HSE predicts that the H_i-C_Al associate in α-aluminum oxide has an E_bind (> 0 is attractive) for Fermi energy at mid-gap of 2.40 eV and an E_bind (> 0 is attractive) for neutral pair from neutral constituents of 5.11 eV.

r²SCAN with HSE06 band edges gives the Al_Li defect in LiAlSi2O6 (space group C2/c, no. 15) (at the chemical potential limit most favorable to the defect) a defect formation energy of the +2 charge state for EF at the valence band edge of -6.14 eV, a defect formation energy of the +1 charge state for EF at the valence band edge of -0.78 eV, a defect formation energy of the 0 charge state for EF at the valence band edge of 4.85 eV, a defect formation energy of the -1 charge state for EF at the valence band edge of 11.87 eV, a defect formation energy of the -2 charge state for EF at the valence band edge of 17.64 eV and a defect formation energy of the -3 charge state for EF at the valence band edge of 25.25 eV.